La substituting for Zr paired with an O vacancy at the 180° domain wall on (100) in polar orthorhombic (Pca2₁) ZrO<sub>2</sub> (with the tetragonal pattern reversed and the polar layers in register, charge +1, defect at (0, 0, 0) and (0.25, -0.25, -0.25) of the non-polar parent's cell, 3-fold O site, one defect per 51 Å² of wall) was studied in PBEsol on r2SCAN+rVV10 geometries (remark: not checked against measurements; the wall slides freely from some places; the wall is held partway through a step, so it depends on the defects' spacing; uncorrected for its images' field, which can attract the wall), where its defect–wall interaction energy, with attraction counted as positive equals 0.806 eV. Within LDA on r2SCAN+rVV10 geometries, N impurity replacing O at the 180° DW on (100) in the polar o-phase (Pca2_1) of HfO<sub>2</sub> (with the tetragonal pattern reversed and the polar layers in register, charge -1, defect at (0.25, 0.75, 0.25) of the non-polar parent's cell, 3-fold O site, one defect per 51 Å² of wall) (remark: not checked against measurements; uncorrected for its images' field, which can attract the wall) is found to have a defect–wall interaction energy, with attraction counted as positive of 0.078 eV and an abs(ΔE) between the two domains of 0.001 eV. Ce impurity replacing Zr at the 180° DW on (010) in the polar o-phase (Pca2_1) of ZrO<sub>2</sub> (same tetragonal distortion in both domains, no polar-layer offset, q = 0, defect at nonpolar parent coordinates (0, 0, 0), 54 Å² of DW per defect) was studied in HSE06 on r2SCAN+rVV10 geometries (remark: not checked against measurements), where its defect–wall interaction energy, with attraction counted as positive equals 0.242 eV and its abs(ΔE) between the two domains equals 0.004 eV. Within HSE06 on r2SCAN+rVV10 geometries, Zr in place of Al at the 180° domain wall on (10-10) in wurtzite AlN (the zigzag inversion boundary IDB*, charge +1, one defect per 185 Å² of wall) (remark: not checked against measurements; uncorrected for its images' field, which can attract the wall) is found to have a defect–wall interaction energy, with attraction counted as positive of 0.048 eV and an abs(ΔE) between the two domains of 0.000 eV. Al substituting for Zr paired with an O vacancy at the 180° domain wall on (010) in polar orthorhombic (Pca2₁) ZrO<sub>2</sub> (for a complex in the +1 charge state at (0, 0, 0) and (0.25, -0.25, 0.25) of the nonpolar parent cell, 3-fold oxygen site, one complex per 54 Å² of Pbca-like wall, tetragonal distortion inverted, polar layers in registry) was studied in HSE06 on r2SCAN+rVV10 geometries (remark: not checked against measurements; uncorrected for its images' field, which can attract the wall), where its defect–wall interaction energy, with attraction counted as positive equals -0.003 eV and its abs(ΔE) between the two domains equals 0.001 eV. a co-substituted Mg/Hf pair on two Al sites at the 180° ferroelectric domain wall parallel to (10-10) in wurtzite AlN ({10-10} inversion domain boundary, IDB* structure, charge state q = 0, defect at (0.333, 0.667, 0) and (-0.667, -0.333, 0) in fractions of the nonpolar parent cell, defect coverage one per 93 Å²) was studied in LDA on r2SCAN+rVV10 geometries (remark: not checked against measurements), where its defect–wall interaction energy, with attraction counted as positive equals 0.083 eV and its abs(ΔE) between the two domains equals 0.000 eV. Within LDA on r2SCAN+rVV10 geometries, a nitrogen vacancy point defect sitting on the 180° wall between polar domains, wall plane (10-10), in AlN with the wurtzite (B4) structure (IDB*-type inversion domain wall (zigzag), defect in the +1 charge state, areal defect density 1/93 Å⁻²) (remark: not checked against measurements; uncorrected for its images' field, which can attract the wall) is found to have a defect–wall interaction energy, with attraction counted as positive of 0.210 eV and an abs(ΔE) between the two domains of 0.000 eV. Al substituting for Hf paired with an O vacancy at the 180° domain wall on (010) in polar orthorhombic (Pca2₁) HfO<sub>2</sub> (for a complex in the +1 charge state at (0, 0, 0) and (0.25, -0.25, 0.25) of the nonpolar parent cell, 3-fold oxygen site, one complex per 53 Å² of Pbca-like wall, tetragonal distortion inverted, polar layers in registry) was studied in LDA on r2SCAN+rVV10 geometries (remark: not checked against measurements; uncorrected for its images' field, which can attract the wall), where its defect–wall interaction energy, with attraction counted as positive equals -0.002 eV and its abs(ΔE) between the two domains equals 0.002 eV. Sr substituting for Hf paired with an O vacancy at the 180° domain wall on (100) in polar orthorhombic (Pca2₁) HfO<sub>2</sub> (with the tetragonal pattern reversed and the polar layers in register, charge 0, defect at (0, 0, 0) and (0.25, -0.25, 0.25) of the non-polar parent's cell, 3-fold O site, one defect per 51 Å² of wall) was studied in LDA on r2SCAN+rVV10 geometries (remark: not checked against measurements; the wall slides freely from some places), where its defect–wall interaction energy, with attraction counted as positive equals 1.193 eV. a vacancy of O at the 180° domain wall on (010) in polar orthorhombic (Pca21) ZrO2 (with the tetragonal pattern kept and the polar layers in register, charge 0, defect at (0.25, 0.75, 0.25) of the non-polar parent's cell, 3-fold O site, one defect per 54 Å² of wall) was studied in r2SCAN+rVV10 (remark: not checked against measurements), where its defect–wall interaction energy, with attraction counted as positive equals 0.180 eV and its abs(ΔE) between the two domains equals 0.000 eV. Within LDA on r2SCAN+rVV10 geometries, Ca_Ba substitutional defect at the 180° DW on (100) in tetragonal BaTiO<sub>3</sub> (a and b constrained to SrTiO<sub>3</sub> substrate values, total defect charge q = 0, defect at x, y, z = (0, 0, 0) in the non-polar parent phase cell, one per 65 Å² of wall area) (remark: not checked against measurements; the defect partly reverses its neighbours) is found to have a defect–wall interaction energy, with attraction counted as positive of 0.000 eV and an abs(ΔE) between the two domains of 0.000 eV. Within r2SCAN+rVV10, an O vacancy at the 180° domain wall on (010) in polar orthorhombic (Pca2₁) Hf<sub>0.5</sub>Zr<sub>0.5</sub>O<sub>2</sub> (with the tetragonal pattern reversed and the polar layers in register, which is locally Pbca, cations ordered in planes that alternate along c, charge +1, defect at (0.25, 0.25, 0.25) of the non-polar parent's cell, 4-fold O site, one defect per 53 Å² of wall) (remark: not checked against measurements; uncorrected for its images' field, which can attract the wall) is found to have a defect–wall interaction energy, with attraction counted as positive of -0.001 eV and an abs(ΔE) between the two domains of 0.005 eV. a vacancy of Al paired with O in place of N at the 180° domain wall on (11-20) in wurtzite AlN (the armchair inversion boundary, charge -2, defect at (0.333, 0.667, 0) and (0.333, 0.667, -0.5) of the non-polar parent's cell, one defect per 107 Å² of wall) was studied in HSE06 on r2SCAN+rVV10 geometries (remark: not checked against measurements; the defect partly reverses its neighbours; uncorrected for its images' field, which can attract the wall), where its defect–wall interaction energy, with attraction counted as positive equals 0.257 eV and its abs(ΔE) between the two domains equals 0.843 eV. Within HSE06 on r2SCAN+rVV10 geometries, H⁺ bonded to O at the 180° (21-30) domain wall in wurtzite ZnO (IDB* inversion domain boundary, kinks every 2½ unit cells, wall step by motion of these kinks, defect charge +1, 1 defect per 89 Å² of wall) (remark: not checked against measurements; the defect partly reverses its neighbours; uncorrected for its images' field, which can attract the wall) is found to have a defect–wall interaction energy, with attraction counted as positive of 0.330 eV and an abs(ΔE) between the two domains of 0.001 eV. W impurity replacing Hf at the 180° DW on (010) in the polar o-phase (Pca2_1) of HfO<sub>2</sub> (tetragonal order parameter of opposite sign on the two sides, polar layers in registry, local Pbca stacking, charge q = +2, defect at (0, 0, 0) referred to the nonpolar parent cell, 53 Å² of wall per defect) was studied in r2SCAN on r2SCAN+rVV10 geometries (remark: not checked against measurements; uncorrected for its images' field, which can attract the wall), where its defect–wall interaction energy, with attraction counted as positive equals -0.010 eV and its abs(ΔE) between the two domains equals 0.001 eV. Within r2SCAN+rVV10, Sc in place of Al at the 180° domain wall on (21-30) in wurtzite AlN (an IDB* with a kink every 2½ cells, whose step moves those kinks, at +2% biaxial strain across the polar axis, charge 0, one defect per 82 Å² of wall) (remark: not checked against measurements) is found to have a defect–wall interaction energy, with attraction counted as positive of 0.127 eV and an abs(ΔE) between the two domains of 0.000 eV. Y in place of Hf at the 180° domain wall on (010) in polar orthorhombic (Pca21) Hf0.5Zr0.5O2 (with the tetragonal pattern kept and the polar layers in register, cations ordered in planes that alternate along c, charge -1, defect at (0, 0, 0) of the non-polar parent's cell, one defect per 53 Å² of wall) was studied in r2SCAN on r2SCAN+rVV10 geometries (remark: not checked against measurements; the wall is held partway through a step, so it depends on the defects' spacing; uncorrected for its images' field, which can attract the wall), where its defect–wall interaction energy, with attraction counted as positive equals 0.056 eV. Si on the Al site at the 180° domain boundary on the (21-30) plane in wurtzite AlN (IDB* inversion domain boundary, kinks every 2½ unit cells, wall step by motion of these kinks, defect charge +1, 1 defect per 82 Å² of wall) was studied in HSE06 on r2SCAN+rVV10 geometries (remark: not checked against measurements; uncorrected for its images' field, which can attract the wall), where its defect–wall interaction energy, with attraction counted as positive equals 0.095 eV and its abs(ΔE) between the two domains equals 0.000 eV. Within HSE06 on r2SCAN+rVV10 geometries, La substituting for Hf paired with an O vacancy at the 180° domain wall on (110) in polar orthorhombic (Pca2₁) Hf<sub>0.5</sub>Zr<sub>0.5</sub>O<sub>2</sub> (cation-ordered with planes alternating along c, tetragonal motif reversed, polar layers in registry, wall area per complex 74 Å², charge state +1, constituents at (0, 0, 0) and (0.25, -0.25, 0.25) in the nonpolar reference structure, 3-fold site on the O sublattice) (remark: not checked against measurements; the defect changes its form as the wall passes; a layer can be half reversed, so the wall's places are only nominal; uncorrected for its images' field, which can attract the wall) is found to have a defect–wall interaction energy, with attraction counted as positive of 1.240 eV. Within LDA on r2SCAN+rVV10 geometries, F in place of O at the head-to-tail 90° domain wall on (101) in tetragonal PbTiO3 (charge +1, defect at (0, 0.5, 0.5) of the non-polar parent's cell, one defect per 89 Å² of wall) (remark: not checked against measurements; the periodic cell distorts the wall's potential step; uncorrected for its images' field, which can attract the wall) is found to have a defect–wall interaction energy, with attraction counted as positive of 0.038 eV and an abs(ΔE) between the two domains of 0.058 eV. Zr impurity replacing Hf at the 180° DW on (010) in the polar o-phase (Pca2_1) of HfO<sub>2</sub> (with the tetragonal pattern reversed and the polar layers in register, which is locally Pbca, at -2% biaxial strain across the polar axis, charge 0, defect at (0, 0, 0) of the non-polar parent's cell, one defect per 52 Å² of wall) was studied in LDA on r2SCAN+rVV10 geometries (remark: not checked against measurements), where its defect–wall interaction energy, with attraction counted as positive equals 0.001 eV and its abs(ΔE) between the two domains equals 0.000 eV. Fe in place of Ti paired with a vacancy of O at the head-to-tail 90° domain wall on (101) in tetragonal PbTiO3 (charge +1, defect at (0.5, 0.5, 0.5) and (0.5, 0, 0.5) of the non-polar parent's cell, one defect per 89 Å² of wall) was studied in r2SCAN+rVV10 (remark: not checked against measurements; the periodic cell distorts the wall's potential step; uncorrected for its images' field, which can attract the wall), where its defect–wall interaction energy, with attraction counted as positive equals 0.261 eV and its abs(ΔE) between the two domains equals 0.002 eV. Within HSE06 on r2SCAN+rVV10 geometries, substitutional Si on the Hf site at the 90° head-to-tail (011) domain wall of orthorhombic Pca2_1 HfO<sub>2</sub> (twin variants related by b↔c under (a,c,b), charge q = 0, defect site (0, 0, 0) referred to the nonpolar parent cell, one defect for every 74 Å² of wall) (remark: not checked against measurements; the wall slides freely from some places) is found to have a defect–wall interaction energy, with attraction counted as positive of 0.591 eV. Within LDA on r2SCAN+rVV10 geometries, Mg on the Al site at the 180° domain boundary on the (10-10) plane in wurtzite AlN (IDB*-type inversion domain wall (zigzag), defect in the -1 charge state, areal defect density 1/93 Å⁻²) (remark: not checked against measurements; uncorrected for its images' field, which can attract the wall) is found to have a defect–wall interaction energy, with attraction counted as positive of 0.090 eV and an abs(ΔE) between the two domains of 0.000 eV.